Calculated properties

amorphous InGaZnO4 cooled from the melt at 3 K/ps, In atom (bonded to 5 O at 2.07 to 2.24 Å), melt-quench model no. 1, without defects
functional: LAK on r2SCAN geometries
remark: such values missed their lab check, which had only other elements; a learned potential made the glass
nuclear quadrupole interaction constant C_Q(¹¹⁵In): -144 MHz

In2O3 in the amorphous state, In atom (bonded to 5 O; 3.82 Å from the defect) at an O vacancy holding one H (charge +1; as H on metal; the missing O was bonded to 3 In; nearest metals In at 2.2 Å, In at 2.2 Å, In at 2.3 Å, In at 3.8 Å and In at 3.8 Å)
functional: LAK on r2SCAN geometries
remark: such values missed their lab check, which had only other elements; a learned potential made the glass; the sign means little, as η is near 1
nuclear quadrupole interaction constant C_Q(¹¹⁵In): -174 MHz

non-crystalline In–Ga–Zn oxide with [In]:[Ga]:[Zn] = 5:1:3, In atom (bonded to 6 O at 2.13 to 2.34 Å) (the lower in coupling of 2 such), melt-quench model no. 2, without defects
functional: r2SCAN meta-GGA
remark: such values missed their lab check, which had only other elements; a learned potential made the glass
nuclear quadrupole interaction constant C_Q(¹¹⁵In): -126 MHz
EFG asymmetry parameter η: 0.64

non-crystalline In–Ga–Zn oxide with [In]:[Ga]:[Zn] = 4:2:3, In atom (bonded to 5 O at 2.05 to 2.22 Å), melt-quench model no. 3, without defects
functional: r2SCAN meta-GGA
remark: such values missed their lab check, which had only other elements; a learned potential made the glass
nuclear quadrupole interaction constant C_Q(¹¹⁵In): 207 MHz
EFG asymmetry parameter η: 0.68

non-crystalline In–Ga–Zn oxide with [In]:[Ga]:[Zn] = 10:1:1, In atom (bonded to 6 O at 2.12 to 2.44 Å), melt-quench model no. 2, without defects
functional: LAK on r2SCAN geometries
remark: such values missed their lab check, which had only other elements; a learned potential made the glass
nuclear quadrupole interaction constant C_Q(¹¹⁵In): 169 MHz

non-crystalline In–Ga–Zn oxide with [In]:[Ga]:[Zn] = 2:1:1, In atom (bonded to 5 O at 2.07 to 2.24 Å), melt-quench model no. 6, without defects
functional: HSE06 on r2SCAN geometries
remark: such values missed their lab check, which had only other elements; a learned potential made the glass
nuclear quadrupole interaction constant C_Q(¹¹⁵In): 178 MHz

non-crystalline In–Ga–Zn oxide with [In]:[Ga]:[Zn] = 4:1:1, In atom (bonded to 5 O and 1 H; to 6 O without the defect; 2.07 Å from the defect) at an O vacancy holding two H (charge +2; as one H on metal and a hydroxyl; the missing O was bonded to 3 In and 1 Zn; nearest metals Zn at 1.9 Å, In at 2.1 Å, In at 2.2 Å, In at 2.4 Å and In at 3.6 Å)
functional: LAK on r2SCAN geometries
remark: such values missed their lab check, which had only other elements; a learned potential made the glass
nuclear quadrupole interaction constant C_Q(¹¹⁵In): 108 MHz

amorphous InGaO_x (In/Ga = 3/1), In atom (bonded to 5 O and 1 H; to 5 O without the defect; 2.04 Å from the defect) at interstitial H (charge -1; as H on metal; nearest metals In at 1.9 Å, In at 2.0 Å, Ga at 2.8 Å, Ga at 3.2 Å and In at 3.4 Å)
functional: LAK on r2SCAN geometries
remark: such values missed their lab check, which had only other elements; a learned potential made the glass; usually not the lowest form at this charge
nuclear quadrupole interaction constant C_Q(¹¹⁵In): -163 MHz